Relaxed structures from a DFT study of these cases:
- MoCl5 adsorbed on a full inhibitor layer of (dimethylamino)trimethylsilane (bound by SiMe3(NMe2) + H* → SiC3H9* + C2H7N; 3.4 per nm²) on Si(100)-(2×1), with one OH and one H on each dimer, and every OH on the same side of the row
- the reaction Si-H* + MoCl5 → Si-Cl* + MoHCl4 at a full inhibitor layer of (dimethylamino)trimethylsilane (bound by SiMe3(NMe2) + H* → SiC3H9* + C2H7N; 3.4 per nm²) on Si(100)-(2×1), with one OH and one H on each dimer, and every OH on the same side of the row
- the reaction O-[C3H9Si]* + MoCl5 → O-MoCl4* + [C3H9Si]Cl at a full inhibitor layer of (dimethylamino)trimethylsilane (bound by SiMe3(NMe2) + H* → SiC3H9* + C2H7N; 3.4 per nm²) on Si(100)-(2×1), with one OH and one H on each dimer, and every OH on the same side of the row
- MoCl5 adsorbed on a full inhibitor layer of (dimethylamino)trimethylsilane (bound by SiMe3(NMe2) + H* → SiC3H9* + C2H7N; 3.4 per nm²), less one molecule per cell, on Si(100)-(2×1), with one OH and one H on each dimer, and every OH on the same side of the row
- the reaction O-H* + MoCl5 → O-MoCl4* + HCl at a full inhibitor layer of (dimethylamino)trimethylsilane (bound by SiMe3(NMe2) + H* → SiC3H9* + C2H7N; 3.4 per nm²), less one molecule per cell, on Si(100)-(2×1), with one OH and one H on each dimer, and every OH on the same side of the row
- the reaction Si-H* + MoCl5 → Si-Cl* + MoHCl4 at a full inhibitor layer of (dimethylamino)trimethylsilane (bound by SiMe3(NMe2) + H* → SiC3H9* + C2H7N; 3.4 per nm²), less one molecule per cell, on Si(100)-(2×1), with one OH and one H on each dimer, and every OH on the same side of the row
- the reaction O-[C3H9Si]* + MoCl5 → O-MoCl4* + [C3H9Si]Cl at a full inhibitor layer of (dimethylamino)trimethylsilane (bound by SiMe3(NMe2) + H* → SiC3H9* + C2H7N; 3.4 per nm²), less one molecule per cell, on Si(100)-(2×1), with one OH and one H on each dimer, and every OH on the same side of the row

They can include metastable forms and reference structures, such as a clean host or a free molecule. Learned potentials proposed many of the starting structures, and made any amorphous part.

A slab (C6Cl4H39MoO4Si58, net moment 1 μB), relaxed in r2SCAN+rVV10 with the first 32 atoms held:
112
Lattice="10.8715 0 0 0 10.8715 0 0 0 30" pbc="T T F"
H 0.806 0.806 6.005
H 6.239 0.804 6
H 1.912 1.912 6.005
H 7.35 1.914 6
H 3.524 3.524 6.005
H 8.957 3.522 6
H 4.63 4.63 6.005
H 10.068 4.632 6
H 0.804 6.239 6
H 6.242 6.242 6.005
H 7.348 7.348 6.005
H 1.914 7.35 6
H 3.522 8.957 6
H 8.959 8.959 6.005
H 4.632 10.068 6
H 10.066 10.066 6.005
Si 0 0 6.928
Si 5.436 0 6.928
Si 2.718 2.718 6.928
Si 8.154 2.718 6.928
Si 0 5.436 6.928
Si 5.436 5.436 6.928
Si 2.718 8.154 6.928
Si 8.154 8.154 6.928
Si 4.077 1.359 8.287
Si 9.513 1.359 8.287
Si 1.359 4.077 8.287
Si 6.795 4.077 8.287
Si 4.077 6.795 8.287
Si 9.513 6.795 8.287
Si 1.359 9.513 8.287
Si 6.795 9.513 8.287
Si 8.134 0.021 9.646
Si 5.46 2.689 9.648
Si 10.844 2.741 9.642
Si 8.176 5.417 9.639
Si 2.695 5.458 9.64
Si 5.415 8.178 9.643
Si 2.742 10.851 9.641
Si 0.016 8.135 9.65
Si 1.351 1.355 10.914
Si 4.081 4.085 10.916
Si 6.811 6.809 10.918
Si 9.501 9.512 10.939
Si 6.799 1.349 11.089
Si 9.5 4.07 11.075
Si 1.36 6.791 11.075
Si 4.087 9.524 11.077
Si 2.718 2.709 12.222
Si 5.466 5.435 12.218
Si 8.147 8.158 12.278
Si 0.01 10.861 12.251
Si 8.152 2.711 12.491
Si 10.851 5.432 12.464
Si 2.734 8.153 12.455
Si 5.461 10.853 12.501
Si 9.561 1.254 13.744
Si 4.021 1.44 13.7
Si 1.421 4.016 13.697
Si 6.721 4.148 13.731
Si 4.185 6.741 13.673
Si 9.447 6.854 13.737
Si 1.301 9.553 13.72
Si 6.865 9.425 13.808
Si 2.278 0.451 14.917
Si 0.556 2.141 14.872
Si 4.877 3.268 14.907
Si 3.197 4.998 14.88
Si 7.666 5.919 14.955
Si 5.937 7.607 15.031
Si 10.407 8.618 14.964
Si 8.701 10.322 15.026
H 7.722 2.742 16.13
H 5.463 0.562 16.192
H 2.64 0.124 16.324
H 5.179 2.926 16.319
H 8.066 5.537 16.341
O 2.847 5.635 16.344
H 10.798 8.24 16.354
O 0.257 2.53 16.496
O 5.538 7.951 16.57
O 8.417 10.703 16.582
H 2.036 5.405 16.835
C 5.702 0.345 17.238
C 7.802 2.551 17.205
H 5.013 5.012 17.393
H 2.676 7.797 17.412
H 5.504 10.157 17.394
H 8.789 2.89 17.52
Si 7.48 0.756 17.597
H 7.075 3.197 17.703
H 5.009 0.923 17.855
Cl 0.273 5.155 17.889
Si 5.039 7.426 18.075
Mo 0.625 2.815 18.231
C 5.381 5.602 18.23
H 6.46 5.45 18.326
C 3.28 7.988 18.299
H 3.259 9.062 18.505
Cl 2.818 3.137 18.584
Cl 0.852 0.546 18.652
H 4.912 5.212 19.137
H 2.803 7.482 19.142
H 7.158 8.093 19.169
C 7.984 0.354 19.333
C 6.095 8.226 19.381
H 9.01 0.669 19.521
H 5.893 9.289 19.512
H 7.93 10.155 19.524
H 7.34 0.86 20.057
Cl 10.181 3.041 20.061
H 5.891 7.735 20.338
